First-principles data

zinc-blende Si0.5Ge0.5, Sb–O complex (Sb(Si)–O(i)), ordered alloy, q = -1, point group Cs | r2SCAN | mean distance from O to 2 Si neighbours (for the defect's O, 64-site cell, one k-point) 1.748 Å | net spin moment 0 μB